Formula & Space group & Case & Functional & Remark & Result \\
\hline
Zn$_2$BVAs$_4$ & #82 & Ge$_{\mathrm{B}}$, 1 of 4 replaced & PBE & doubtful: it includes the strain energy of another functional's geometry & energy of substitution -0.77 eV \\
SiP & - & sheet & HSE06 & - & ionisation energy 6.28 eV \\
WMoS$_2$Te$_2$ & #8 & sheet, thickness of 2 layers & r2SCAN+D3(BJ) & - & cleaving energy 0.63 J m⁻² \\
Be4SeS3 & P-43m & - & PBEsol & - & maximum phonon frequency at Γ (simulation cell) 657.5 cm⁻¹; BeSe–BeS mixing energy (F$\bar{4}$3m endmembers as reference) 11.68 meV per atom \\
MgInAl2Si2 & Pmn21 & (100) surface, 7.9 Å film & PBE+D2 & - & D(E) averaged from about 0.2 eV below to about 0.2 eV above E$_F$ 0.420 states/eV per atom \\
tetragonal PbO & - & sheet, thickness of 3 layers & rev-vdW-DF2 & - & cleaving energy 0.29 J m⁻² \\
Cd8SeS3Te4 & P3m1 & - & SevenNet-0 (machine-learned potential) & - & heat of formation -0.53 eV per atom \\
LaY2LuO6 & P3m1 & neutral La-on-Y antisite (4-fold site), 30-atom cell, from the pure elements & PBE & doubtful: it includes the strain energy of another functional's geometry & formation enthalpy 0.67 eV \\